Simulation summary

## a-InGaZnO4 (low density, 4.75 g/cc), O atom (bonded to 3 In and 1 Zn; 3.59 Å from the defect) at interstitial H (charge -1; as a hydroxyl; nearest metals Ga at 2.5 Å, Zn at 2.5 Å, Ga at 2.9 Å, Zn at 2.9 Å and Zn at 3.2 Å)
r2SCAN results
remark: not checked against measurements; a learned potential made the glass; metals trap two of the electrons, and in HSE06 such forms are almost never as stable as charge +1; includes a lasting rearrangement of the glass; without the cell's charged background, about 0.2 eV higher per unit of positive charge; with the core hole its sign may differ
initial-state contribution to the O 1s binding energy shift from the average over O atoms in the defect-free film: 0.08 eV
O 1s binding energy shift in the initial-state approximation, relative to the same atom without the defect: 0.08 eV

## a-InGaZnO (In:Ga:Zn = 3:1:2), O atom (bonded to 2 In and 2 Zn; 3.01 Å from the defect) at an O vacancy holding one H (charge -1; as H on metal; the missing O was bonded to 2 In, 1 Ga and 1 Zn; nearest metals Ga at 1.9 Å, Zn at 1.9 Å, In at 2.1 Å, In at 2.3 Å and In at 3.7 Å)
r2SCAN results
remark: not checked against measurements; a learned potential made the glass; metals trap two of the electrons, and in HSE06 such forms are almost never as stable as charge +1; without the cell's charged background, about 0.2 eV higher per unit of positive charge; with the core hole its sign may differ
initial-state contribution to the O 1s binding energy shift from the average over O atoms in the defect-free film: 0.00 eV
O 1s binding energy shift in the initial-state approximation, relative to the same atom without the defect: 0.05 eV